First-principles data

Formula	System	Functional	Remark	Mean distance from C to 3 N neighbours (for the defect's C nearest to N, 84-site cell, one k-point) [Å]	d(C–C) at the defect (84-site cell, 1 k-point) [Å]
beta-Si₃N₄	substitutional C on the Si site next to substitutional C on the N site, charge +1, C1 symmetry	HSE06 at r²SCAN's lattice	the structure may be metastable in r2SCAN	1.522	1.694